First-principles data

Formula & Space group & System & Method & Remark & Result \\
\hline
Fe-Mo-Al compound FeMoAl & P-3m1 & - & DFT (PBEsol) & not the ground state & cell volume per atom 13.4 A^3/atom \\
GeZr$_3$C$_3$Sn & Amm2 & - & hybrid DFT (HSE06) & - & calculated VBM–CBM gap 0.00 eV \\
scandium indium sulfide ScInS$_2$ & P6$_3$/mmc & ε$_{biax}$ = -4.5% in the (0001) plane, all other strains zero & PBEsol+D3(BJ)-ATM & - & ΔE vs. the undeformed cell 38.36 meV per atom; average in-plane normal stress (+ tensile, − compressive) -7.355 GPa \\
MgPdCuGe & F-43m & - & DFT (r2SCAN) & - & calculated VBM–CBM gap 0.00 eV \\
strontium calcium chloride SrCa$_3$Cl$_8$ & Pm-3m & - & DFT (PBEsol) & - & static dielectric constant κ 9.6 \\
La-Ag-Mg-Ga compound LaAgMgGa$_4$ & P4/mmm & - & PET-OMAD-S (machine-learned potential) & - & c$_{44}$ 34.34 GPa; Poisson's ratio ν$_H$ in the Hill approximation 0.279; longitudinal sound velocity v$_l$ (polycrystalline) 4.059 km/s; transverse acoustic velocity v$_T$ in polycrystalline form 2.248 km/s; Debye characteristic temperature from elastic data 272.3 K \\
gold tin antimonide Au$_2$SnSb & R-3m & - & HSE12s & - & electronic DOS in a window of about ±0.2 eV centered on the Fermi energy 0.396 states/eV per atom; Fermi velocity averaged over the Fermi surface 11.05 10⁵ m/s; Voigt–Reuss–Hill shear modulus 16.65 GPa; isotropic Young's modulus in the Voigt–Reuss–Hill (VRH) scheme 46.81 GPa; c$_{11}$ 109.7 GPa; c$_{12}$ 59.85 GPa \\
Ca-Y-Zn compound CaYZn$_4$ & Immm & - & DFT (PBEsol) & - & Debye characteristic temperature from elastic data 313.6 K \\